DFT results

| Formula | Symmetry | System | Theory | Remark | net spin moment [μB per atom] |
|---|---|---|---|---|---|
| trigonal Mn2CaAs2 | P-3m1 | -2% biaxial strain parallel to (0001) | PBE | - | 0.00 |
| orthorhombic Fe2LuSrO5 | Pmma | - | r2SCAN | - | 0.00 |
| tetragonal VCaSrO4 | I4mm | under uniaxial strain of -0.8% in the [001] direction | PBEsol | - | 0.12 |
| tetragonal PtCoMn | I4mm | +0.5% biaxial strain parallel to (100) | PBEsol | - | 0.00 |
| hexagonal Ga6Ni9Y2Eu | P6/mmm | - | PBE+U | - | 0.39 |
| rhombohedral FeLiO2 | R3m | - | PBE | not the ground state; doubtful | 1.22 |
| HfTiV2O8 | Cmm2 | -1.2% uniaxial strain along [100] | PBE | - | 0.17 |
| trigonal Ag2Co | P-3m1 | - | revPBE | not the ground state | 0.57 |
| orthorhombic NiCo7 | Pmm2 | +1.5% biaxial strain parallel to (001) | LDA | - | 1.47 |
| KCo2Mg9 | P6/mmm | - | optB88-vdW | - | 0.00 |
| RbK5Cr2O7 | Pc | - | PBE+U | - | 0.00 |
| hexagonal FeSe | - | -1.5% biaxial strain parallel to (0001) | revTPSS | - | 1.17 |